Crystal, Symmetry, Case, Method, Computed band gap [eV], experiment
InGa3Al2N6, Cm, -, HISS+SOC, 3.79, -
Sn3Te2Se, P-3m1, -, MS1, 0.00, -
PbBrI, P2₁/m, biaxially strained by +2% in the (100) plane, DSH, 3.78, -
W2N, Pnnm, -, HSE, 0.00, -
ordered In₀.₅Ga₀.₅P, Cm, -, HSE, 1.77, "In0.5Ga0.5P (alloy, F-43m): band gap 1.9 eV (298 K, direct, random alloy (disordered Ga/In))"
WNbAl10, P312, -, WC, 0.00, -
KBeSb, P6₃/mmc, -, HSE, 1.38, -
Al₂CO, R3̄m, -, DFT-LDA, 0.82, -
KAlS₂, I4̄m2, -, HSE, 3.68, -
Ta₅MoSi₂, P4̄m2, -, OFR2, 0.00, -
NiZnGe, P4/nmm, -, SG4, 0.00, -
HfFe5, F-43m, +3.6% uniaxial strain along [110], HSE, 0.00, -